Computed values

Calculations on ethylenediamine-promoted Si–O bond hydrolysis of the SiO2 cluster model Si(OSiH3)3-OH in water (associative alternative to the lowest reaction path identified, at 1 M etchant with 3 more explicit waters) with ωB97M-V/C-PCM//B3LYP-D4 (remark: this method missed its lab check) yield a largest free energy barrier at 25 °C measured from the reactants or any preceding minimum of 51.5 kJ mol⁻¹.
Calculations on an Ar interstitial in YAG (Al5Y3O12) (Ia-3d, no. 230) (dopant-favourable growth limit, μ_Ar − μ_Ar(elemental) = 0 eV) with r2SCAN with HSE06 band edges (remark: a lower state may be missing; the guest may have taken a host atom's site; not checked against measurements) yield a formation energy at the VBM for charge state +2 of 3.11 eV.